Simulation summary

ordered Sc0.25In0.5Ga0.25N (space group #8) by PBEsol -> shortest distance from Sc to its first shell of neighbours 2.055 Å, longest distance from Sc to its first shell of neighbours 2.133 Å